Task: estimate the GGA-PBEsol result for the (010) surface of Al2AsP (Pmc21) (13.6 Å film).
Answer: mean nearest-neighbour distance 2.383 Å, z_max − z_min of the slab's atomic positions 11.85 Å and smallest interatomic separation 2.361 Å

Q: What does r²SCAN give for the (110) surface plane of Mo1 N1 Ti1 (#109) (7.4 Å thick layer)?
A: The DOS within ~0.2 eV of E_F is 0.777 states/eV per atom.

Task: estimate the DFT-LDA result for the (0001) surface plane of D019 Mg₃Sn (7.7 Å thick layer) (remark: doubtful).
Answer: DOS within ~0.2 eV of E_F 0.558 states/eV per atom

Q: What does GGA-PBEsol give for a slab model of the (001) surface of Cu1 O4 Sr2 (approximately 12 Å thick, indexed in the ordered unit cell, with Ca on the outermost Sr sites)?
A: The mean nearest-neighbour distance is 2.057 Å, the vertical height h between the lowest and highest atoms is 9.875 Å and the d_NN between a substituted site and the rest of the film is 2.412 Å.

Q: What does GGA-PBEsol give for Al1 Co4 Ti3 (#229)?
A: The DOS within ~0.4 eV of E_F is 0.889 states/eV per atom, the spin polarization near the Fermi level is 20.41 % and the maximum local spin moment is 0.522 Bohr magnetons.

Q: What does DFT-LDA give for the (100) surface of Li2CaSiO4 (I-42m) (7.6 Å film) (remark: doubtful: it includes the strain energy of another functional's geometry)?
A: The E_surf is 1.5 J/m².

Task: estimate the rVV10 result for a neutral missing sulfur atom (site 3 of 5) in S10 Sn4 Ta1 (#164) (45-atom supercell, referenced to the pure elements).
Answer: defect formation enthalpy ΔH_f 2.1 eV

Q: What does GGA-PBEsol give for Al1 As4 Ga3 (#221) (remark: doubtful)?
A: The DOS within ~0.4 eV of E_F is 0.469 states/eV per atom.

Task: estimate the AM05 result for Ti₂CSn MAX phase.
Answer: DOS within ~0.4 eV of E_F 0.473 states/eV per atom

Task: estimate the GGA-PBE result for C1 Ge3 Si2 Sn2 (#8).
Answer: cell volume per atom 22 A^3/atom

Q: What does GGA-PBE give for the (311) surface plane of body-centered cubic V (4.1 Å thick layer)?
A: The E_vac − E_F is 3.8 eV.
Measurements on V (Im-3m) find a work function of 4.12 eV (thermionic).

Task: estimate the PET-MAD-S 1.6 (machine-learned potential) result for the (11-20) surface of Cd3ZnSe4 (P3m1) (4.2 Å film).
Answer: E_surf 0.3 J/m²